Compound, System, Functional, Remark, Result
a free-standing (0001) film of 6 cation layers cut from wurtzite (P63mc) ZnO, "2×2 cell, with 2 × (Cl⁻ added on the positive face and H⁺ added on the negative face) per 36 Å² cell", r²SCAN+rVV10, not checked against measurements, average nearest-neighbour bond length in cation plane 1 starting from the polarisation's positive face 2.130 angstrom; average nearest-neighbour bond length in cation plane 2 starting from the polarisation's positive face 1.974 angstrom; average nearest-neighbour bond length in cation plane 3 starting from the polarisation's positive face 1.972 angstrom; average nearest-neighbour bond length in cation plane 4 starting from the polarisation's positive face 1.971 angstrom; average nearest-neighbour bond length in cation plane 5 starting from the polarisation's positive face 1.972 angstrom; average nearest-neighbour bond length in cation plane 6 starting from the polarisation's positive face 1.956 angstrom
interfacial S in the Cu(111)/Si3N4(0001) coincidence interface (beta polymorph of Si3N4), "one solute atom per 0.50 nm², matched at 9:1 surface cells, rotated by 0°, Si3N4 strained by -0.3% and -0.3%", RPBE, "the same calculation in r2SCAN missed its lab check; an idealized interface, with no sites tried inside the Si3N4; the conductor would break within itself first; the fracture surfaces are metastable; includes a transfer of charge that parted faces wouldn't have", "ΔW_sep per solute atom (Rice-Wang), solute on the Si3N4 fracture surface, negative for embrittlement -0.06 eV"